Calculated properties

CsAlSe$_2$ in C2/c / DFT-HSE06 / theoretical band gap 3.75 eV